Calculations on the (11-20) surface of InGaAsBi (R3m) (13.2 Å film) with r2SCAN+D4 yield an electron affinity (EA) of 4.1 eV.
With DFT (PBEsol), we obtain for a two-dimensional crystal of germanium monohydride an electron affinity (EA) of 3.7 eV.
Calculations on the (100) surface of PbFCl-type BaFCl (6.6 Å slab) with vdW-DF-cx yield an electron affinity (EA) of 0.4 eV.
With DFT (PBEsol), we obtain for the (100) surface of tetragonal strontium hafnate (8.6 Å slab) an electron affinity (EA) of 2.3 eV.
Calculations on a two-dimensional crystal of Sn<sub>2</sub>AsPCl<sub>2</sub> (Pm, no. 6) (layer count 2) with DFT-LDA (remark: doubtful) yield an electron affinity (EA) of 4.5 eV.
With DFT (PBEsol), we obtain for the (001) surface of rutile germanium dioxide (P4<sub>2</sub>/mnm, no. 136) (8.7 Å slab) an electron affinity (EA) of 6.6 eV.
With HSE06@PBE, we obtain for the (11-20) surface of wurtzite boron phosphide (4.8 Å slab) an electron affinity (EA) of 5.2 eV.
Calculations on the (11-20) surface of NbTaLi<sub>2</sub>O<sub>6</sub> (R-3, no. 148) (5.2 Å slab) with DFT (PBE) (remark: doubtful: the cells may differ in a second way, such as a distortion that only some of them made, so their differences needn't come from the stated change) yield an electron affinity (EA) of 3.0 eV.
With PBE0@PBE, we obtain for a two-dimensional crystal of In<sub>2</sub>SeS (R3m, no. 160) (thickness 1 layer) (remark: doubtful) an electron affinity (EA) of 4.0 eV.
With PBE0@PBE, we obtain for a (10-10) film of InN (about 12 Å thick) an electron affinity (EA) of 4.9 eV.
With SCAN, we obtain for a two-dimensional crystal of SnGeS<sub>4</sub> an electron affinity (EA) of 5.5 eV.
Calculations on the (11-20) surface of Y<sub>4</sub>LaN<sub>5</sub> (R-3m, no. 166) (3.5 Å slab) with DFT (PBE) yield an electron affinity (EA) of 1.8 eV.
Calculations on the (11-20) surface of SnSi<sub>2</sub> (P3m1, no. 156) (hydrogen-terminated film, 8.3 Å thick) with DFT (PBE) yield an electron affinity (EA) of 3.4 eV.
Calculations on a two-dimensional crystal of antimony trisulfide (R-3m, no. 166) (layer count 3) with PBE+D3(BJ) yield an electron affinity (EA) of 5.1 eV.
With DFT (PBE), we obtain for the (001) surface of GdFeO3-type barium zirconium sulfide (10.4 Å slab) an electron affinity (EA) of 4.8 eV.
Calculations on a two-dimensional crystal of 3R-MoSSe (R3m, no. 160) (layer count 2) with PBE+D2 (remark: doubtful) yield an electron affinity (EA) of 4.9 eV.
Calculations on the (11-20) surface of HfSiC2 (R3m) (6.6 Å film) with DFT (r2SCAN) yield an electron affinity (EA) of 2.8 eV.
Calculations on the (11-20) surface of ZnCdBeSe<sub>3</sub> (P3m1, no. 156) (7.9 Å slab) with DFT (r2SCAN) yield an electron affinity (EA) of 3.6 eV.
With PBE+D3(BJ), we obtain for the (11-20) surface of Al<sub>4</sub>GaSb<sub>5</sub> (R3m, no. 160) (4.3 Å slab) an electron affinity (EA) of 3.7 eV.
Calculations on a sheet of GeSSe (P3m1) (3 layers) with SCAN (remark: doubtful: the smearing may have much effect on the result) yield an electron affinity (EA) of 5.6 eV.
Calculations on the (110) surface of disilicon dinitride oxide (Cmc2<sub>1</sub>, no. 36) (18.8 Å slab) with DFT (PBEsol) yield an electron affinity (EA) of 3.0 eV.
With DFT (PBEsol), we obtain for the (100) surface of HfZrO4 (C2/m) (5.9 Å film) (remark: doubtful: the cells may differ in a second way, such as a distortion that only some of them made, so their differences needn't come from the stated change) an electron affinity (EA) of 2.7 eV.
With DFT (PBE), we obtain for a (010) film of BaSnS2 (about 12 Å thick, with Sr for the outermost Ba) an electron affinity (EA) of 2.4 eV.
With DFT (PBE), we obtain for the (010) surface of Cd2ZnSeTe2 (Imm2) (8.7 Å film) an electron affinity (EA) of 3.8 eV.